Simulation summary

Within transition-state theory on rev-vdW-DF2//r2SCAN+rVV10, TiCl4 adsorbed on a full inhibitor layer of acetic acid (bound by AcOH → C2H3O2* + ½ H2; 5.6 per nm²), less one molecule per cell, on TiN(100) (clean surface) (cell footprint 1.78 nm²) (remark: not checked against measurements; with estimated vibrations) is found to have an Arrhenius parameter Ea of molecular desorption at 250 °C of 1.30 eV, a log10 of the first-order rate constant for molecular desorption in s⁻¹ at 150 °C of 2.7, a log10 of the first-order rate constant for molecular desorption in s⁻¹ at 250 °C of 5.7 and a log10 of the first-order rate constant for molecular desorption in s⁻¹ at 350 °C of 7.7.
Dicarbonyl(cyclopentadienyl)(ethyl)ruthenium adsorbed on amorphous SiO2 with 4.1 OH per 100 Å² of surface (cell footprint 1.45 nm²) was studied in transition-state theory on ωB97M-V//r2SCAN+rVV10 (remark: not checked against measurements; one patch of a glass that a learned potential made; the slab has a lower form), where its Arrhenius parameter Ea of molecular desorption at 250 °C equals 0.91 eV, its log10 of the first-order rate constant for molecular desorption in s⁻¹ at 150 °C equals 8.3, its log10 of the first-order rate constant for molecular desorption in s⁻¹ at 250 °C equals 10.4, its log10 of the first-order rate constant for molecular desorption in s⁻¹ at 350 °C equals 11.8 and its log10 of the first-order rate constant for molecular desorption in s⁻¹ at 450 °C equals 12.8.
MoCl5 adsorbed on a full inhibitor layer of butylphosphonic acid (bound by BuPO3H2 + OH* → PC4H10O3* + H2O; 4.7 per nm²), less one molecule per cell, on amorphous Ta2O5 with 4.7 OH per 100 Å² of surface (cell footprint 1.27 nm²) was studied in transition-state theory on HSE06-D3(BJ)//r2SCAN+rVV10 (remark: not checked against measurements; one patch of a glass that a learned potential made; the reference layer relaxed to a lower form; the slab has a lower form; with estimated vibrations), where its Arrhenius parameter Ea of molecular desorption at 400 °C equals 1.16 eV, its log10 of the first-order rate constant for molecular desorption in s⁻¹ at 250 °C equals 5.7, its log10 of the first-order rate constant for molecular desorption in s⁻¹ at 400 °C equals 8.2 and its log10 of the first-order rate constant for molecular desorption in s⁻¹ at 550 °C equals 9.8.
Within transition-state theory on ωB97M-V//r2SCAN+rVV10, tricarbonyl(trimethylenemethane)ruthenium adsorbed on AlN(0001) slab in which three of every four top aluminum atoms carry NH2 and the fourth carries NH3 (cell footprint 1.00 nm²) (remark: not checked against measurements; the polar slab has an unscreened field) is found to have an Arrhenius parameter Ea of molecular desorption at 250 °C of 0.44 eV, a log10 of the first-order rate constant for molecular desorption in s⁻¹ at 150 °C of 11.6 and a log10 of the first-order rate constant for molecular desorption in s⁻¹ at 250 °C of 12.7.
Mo(C6H6)2 adsorbed on a full inhibitor layer of (dimethylamino)trimethylsilane (bound by SiMe3(NMe2) + H* → SiC3H9* + C2H7N; 2.7 per nm²) on amorphous Al2O3 with 7.2 OH per 100 Å² of surface (cell footprint 1.11 nm²) was studied in transition-state theory on r2SCAN+rVV10 (remark: not checked against measurements; a structure isn't fully relaxed; one patch of a glass that a learned potential made; the slab has a lower form; with estimated vibrations), where its Arrhenius parameter Ea of molecular desorption at 250 °C equals 0.51 eV, its log10 of the desorption prefactor of the molecularly adsorbed species in s⁻¹ at 250 °C equals 16.4, its log10 of the first-order rate constant for molecular desorption in s⁻¹ at 150 °C equals 10.3, its log10 of the first-order rate constant for molecular desorption in s⁻¹ at 250 °C equals 11.5 and its log10 of the first-order rate constant for molecular desorption in s⁻¹ at 350 °C equals 12.3.
Bis(ethylcyclopentadienyl)ruthenium adsorbed on a full inhibitor layer of aniline (bound by aniline + OH* → C6H6N* + H2O; 4.2 per nm²), less one molecule per cell, on amorphous HfO2 with 6.7 OH per 100 Å² of surface (cell footprint 1.19 nm²) was studied in transition-state theory on r2SCAN+rVV10 (remark: not checked against measurements; one patch of a glass that a learned potential made; with estimated vibrations), where its Arrhenius parameter Ea of molecular desorption at 250 °C equals 0.68 eV, its log10 of the desorption prefactor of the molecularly adsorbed species in s⁻¹ at 250 °C equals 18.2, its log10 of the first-order rate constant for molecular desorption in s⁻¹ at 150 °C equals 10.1, its log10 of the first-order rate constant for molecular desorption in s⁻¹ at 250 °C equals 11.7 and its log10 of the first-order rate constant for molecular desorption in s⁻¹ at 350 °C equals 12.7.
Tricarbonyl(1,3-cyclohexadiene)ruthenium adsorbed on a full inhibitor layer of acetylacetone (enol) (bound by Hacac → C5H7O2* + ½ H2; 2.5 per nm²), less one molecule per cell, on clean Ru(0001) (cell footprint 1.57 nm²) was studied in transition-state theory on r2SCAN+rVV10 (remark: not checked against measurements; with estimated vibrations), where its Arrhenius parameter Ea of molecular desorption at 250 °C equals 3.23 eV, its log10 of the desorption prefactor of the molecularly adsorbed species in s⁻¹ at 250 °C equals 20.9, its log10 of the first-order rate constant for molecular desorption in s⁻¹ at 150 °C equals -17.6, its log10 of the first-order rate constant for molecular desorption in s⁻¹ at 250 °C equals -10.2 and its log10 of the first-order rate constant for molecular desorption in s⁻¹ at 350 °C equals -5.2.
Within transition-state theory on rev-vdW-DF2//r2SCAN+rVV10, dimethylbis(methylcyclopentadienyl)hafnium adsorbed on a full inhibitor layer of acetic acid (bound by AcOH + NH2* → C2H3O2* + NH3; 4.3 per nm²) on amorphous Si3N4 surface with 4.3 NH2 nm⁻² and 4.3 NH nm⁻² (cell footprint 1.16 nm²) (remark: not checked against measurements; one patch of a glass that a learned potential made; the slab has a lower form; with estimated vibrations) is found to have an Arrhenius parameter Ea of molecular desorption at 250 °C of 0.72 eV, a log10 of the first-order rate constant for molecular desorption in s⁻¹ at 150 °C of 9.8, a log10 of the first-order rate constant for molecular desorption in s⁻¹ at 250 °C of 11.4 and a log10 of the first-order rate constant for molecular desorption in s⁻¹ at 350 °C of 12.5.
Within transition-state theory on optB88-vdW//r2SCAN+rVV10, WCl5 adsorbed on a full inhibitor layer of (dimethylamino)trimethylsilane (bound by SiMe3(NMe2) → SiC5H14N* + ½ H2; 2.0 per nm²), less one molecule per cell, on bare W(110) (1.48 nm² cell) (remark: not checked against measurements; with estimated vibrations) is found to have an Arrhenius parameter Ea of molecular desorption at 400 °C of 6.05 eV, a log10 of the first-order rate constant for molecular desorption in s⁻¹ at 250 °C of -40.8, a log10 of the first-order rate constant for molecular desorption in s⁻¹ at 400 °C of -27.7 and a log10 of the first-order rate constant for molecular desorption in s⁻¹ at 550 °C of -19.5.
Within transition-state theory on optB88-vdW//r2SCAN+rVV10, (cyclopentadienyl)tris(dimethylamido)hafnium adsorbed on a full inhibitor layer of pivalic acid (bound by tBuCOOH → C5H9O2* + ½ H2; 3.4 per nm²), less one molecule per cell, on clean Cu(111) (cell footprint 1.48 nm²) (remark: not checked against measurements; the inhibitors move aside, over an unknown barrier; with estimated vibrations) is found to have an Arrhenius parameter Ea of molecular desorption at 250 °C of 1.28 eV, a log10 of the first-order rate constant for molecular desorption in s⁻¹ at 150 °C of 3.9, a log10 of the first-order rate constant for molecular desorption in s⁻¹ at 250 °C of 6.8 and a log10 of the first-order rate constant for molecular desorption in s⁻¹ at 350 °C of 8.8.
Isopropoxodimethylaluminium adsorbed on clean Co(0001) (cell footprint 0.84 nm²) was studied in transition-state theory on optB88-vdW//r2SCAN+rVV10 (remark: not checked against measurements), where its Arrhenius parameter Ea of molecular desorption at 250 °C equals 1.64 eV, its log10 of the first-order rate constant for molecular desorption in s⁻¹ at 150 °C equals -1.1, its log10 of the first-order rate constant for molecular desorption in s⁻¹ at 250 °C equals 2.7, its log10 of the first-order rate constant for molecular desorption in s⁻¹ at 350 °C equals 5.2 and its log10 of the first-order rate constant for molecular desorption in s⁻¹ at 450 °C equals 7.0.
Within transition-state theory on HSE06-D3(BJ)//r2SCAN+rVV10, trimethoxy(propyl)silane adsorbed on amorphous WO3 surface bearing 4.1 OH groups per square nanometer, a model of the native oxide on W metal (cell footprint 1.46 nm²) (remark: not checked against measurements; one patch of a glass that a learned potential made) is found to have an Arrhenius parameter Ea of molecular desorption at 250 °C of 1.11 eV, a log10 of the first-order rate constant for molecular desorption in s⁻¹ at 150 °C of 6.6, a log10 of the first-order rate constant for molecular desorption in s⁻¹ at 250 °C of 9.2, a log10 of the first-order rate constant for molecular desorption in s⁻¹ at 350 °C of 10.9 and a log10 of the first-order rate constant for molecular desorption in s⁻¹ at 450 °C of 12.1.